Calculated properties

r²SCAN+rVV10 gives AgGaSeTe [Cc] (for T = 300 K) a lattice contribution to the thermal conductivity parallel to a of 0.97 W/m·K, a phonon thermal conductivity along b of 0.90 W/m·K and a lattice thermal conductivity along the c axis of 0.98 W/m·K.
r²SCAN+rVV10 predicts that ordered Mg0.5Zn0.5Se [P3m1] (for T = 300 K) has a lattice thermal conductivity of 14 W/m·K, an isotope-pure lattice thermal conductivity (LTC) of 14 W/m·K, a lattice thermal conductivity κL for 100 nm grains of 7.3 W/m·K, a lattice component of thermal diffusivity of 8.5 mm²/s, a volumetric heat capacity at constant volume of 1.59 MJ/(m³ K) and a mode-heat-capacity-weighted average anharmonic linewidth as a percentage of frequency of 0.79.
DFT-r2SCAN predicts that α-quartz silicon dioxide (for T = 600 K) has a lattice contribution to the thermal conductivity parallel to a of 2.8 W/m·K, a phonon thermal conductivity along b of 2.8 W/m·K and a lattice thermal conductivity along the c axis of 4.2 W/m·K.
r²SCAN+rVV10 predicts that BaPdS2 [Cmcm] (for T = 300 K) has a lattice contribution to the thermal conductivity parallel to a of 1.9 W/m·K, a phonon thermal conductivity along b of 1.9 W/m·K and a lattice thermal conductivity along the c axis of 2.9 W/m·K.
DFT-r2SCAN predicts that ErFS [P4/nmm] (for T = 300 K) has a lattice thermal conductivity of 5.0 W/m·K, an isotope-pure lattice thermal conductivity (LTC) of 5.0 W/m·K, a lattice thermal conductivity κL for 100 nm grains of 3.6 W/m·K, a lattice component of thermal diffusivity of 2.1 mm²/s, a volumetric heat capacity at constant volume of 2.38 MJ/(m³ K) and a mode-heat-capacity-weighted average anharmonic linewidth as a percentage of frequency of 2.6.
DFT-r2SCAN gives zinc selenite (ZnSeO3) [Pbca] (for T = 300 K) a lattice thermal conductivity of 2.4 W/m·K, an isotope-pure lattice thermal conductivity (LTC) of 2.5 W/m·K, a lattice thermal conductivity κL for 100 nm grains of 1.9 W/m·K, a lattice component of thermal diffusivity of 1.0 mm²/s, a volumetric heat capacity at constant volume of 2.36 MJ/(m³ K) and a mode-heat-capacity-weighted average anharmonic linewidth as a percentage of frequency of 3.1.
DFT-r2SCAN gives defect chalcopyrite Al2HgSe4 [I-4] (for T = 300 K) a lattice contribution to the thermal conductivity parallel to a of 2.1 W/m·K, a phonon thermal conductivity along b of 2.1 W/m·K and a lattice thermal conductivity along the c axis of 2.0 W/m·K.
r²SCAN+rVV10 gives GaGeSb [P-3m1] (for T = 300 K) (remark: metallic, and in good metals electrons carry most of the heat; the lattice part leaves out scattering by electrons, so may be too high) a lattice thermal conductivity of 24 W/m·K, an isotope-pure lattice thermal conductivity (LTC) of 25 W/m·K, a lattice thermal conductivity κL for 100 nm grains of 9.4 W/m·K, a lattice component of thermal diffusivity of 17 mm²/s, a volumetric heat capacity at constant volume of 1.47 MJ/(m³ K) and a mode-heat-capacity-weighted average anharmonic linewidth as a percentage of frequency of 0.60.
r²SCAN+rVV10 gives Al4MnSe8Zn [P-4] (for T = 300 K) a lattice thermal conductivity of 6.8 W/m·K, an isotope-pure lattice thermal conductivity (LTC) of 7.0 W/m·K, a lattice thermal conductivity κL for 100 nm grains of 3.5 W/m·K, a lattice component of thermal diffusivity of 4.4 mm²/s, a volumetric heat capacity at constant volume of 1.56 MJ/(m³ K) and a mode-heat-capacity-weighted average anharmonic linewidth as a percentage of frequency of 0.79.
DFT-r2SCAN gives BaTa2O6 [Pbam] (at 600 K) a lattice contribution to the thermal conductivity parallel to a of 1.6 W/m·K, a phonon thermal conductivity along b of 1.5 W/m·K and a lattice thermal conductivity along the c axis of 4.9 W/m·K.
DFT-r2SCAN gives Cr3Cu2MnSe8 [R-3m] (for T = 300 K) (remark: metallic, and in good metals electrons carry most of the heat; the lattice part leaves out scattering by electrons, so may be too high) a lattice contribution to the thermal conductivity parallel to a of 10 W/m·K, a phonon thermal conductivity along b of 10 W/m·K and a lattice thermal conductivity along the c axis of 9.9 W/m·K.
DFT-r2SCAN predicts that alpha-As2BaZn2 (for T = 300 K) has a lattice contribution to the thermal conductivity parallel to a of 1.7 W/m·K, a phonon thermal conductivity along b of 2.9 W/m·K and a lattice thermal conductivity along the c axis of 1.9 W/m·K.